{"compound": "a-InGaZnO₄", "system": "O atom (bonded to 1 In, 1 Ga and 1 Zn; 3.87 Å from the defect) at interstitial H (charge +1; as a hydroxyl; nearest metals Ga at 2.5 Å, Zn at 2.6 Å, Zn at 2.7 Å, In at 2.7 Å and Zn at 3.1 Å)", "method": "DFT (r2SCAN)", "remark": "such values missed their lab check; a learned potential made the glass", "¹⁷O quadrupole coupling constant (C_Q) [MHz]": 4.85, "η_Q": 0.85}